Calculations on the gas-phase ligand exchange Pt(MeCp)(CH3)3 + AlI3 → Pt(MeCp)(CH3)2I + Al(CH3)I2 with ωB97X-D3(BJ) yield a S(products) − S(reactants) at 298 K and 1 bar of 11.1 J/(mol K) and a zero-point energy correction to the reaction enthalpy of -1.6 kJ mol⁻¹.
With ωB97X-D3(BJ), we obtain for the gas-phase oxidative addition Cu(hfac) + Si2H6 → Cu(SiH3)2(hfac) (hfac: hexafluoroacetylacetonate) (remark: the bond is only partly broken in the product) a S(products) − S(reactants) at 298 K and 1 bar of -151.2 J/(mol K) and a zero-point energy correction to the reaction enthalpy of 5.2 kJ mol⁻¹.
With ωB97X-D3(BJ), we obtain for the gas-phase protolysis CoCp2 + HI → CoCpI + CpH a S(products) − S(reactants) at 298 K and 1 bar of 52.5 J/(mol K) and a zero-point energy correction to the reaction enthalpy of 11.3 kJ mol⁻¹.
With ωB97X-D3(BJ), we obtain for the oxo-transfer reaction CrO₂Cl₂ + CO → CrOCl₂ + CO₂ in the gas phase a S(products) − S(reactants) at 298 K and 1 bar of 18.1 J/(mol K) and a zero-point energy correction to the reaction enthalpy of 4.8 kJ mol⁻¹.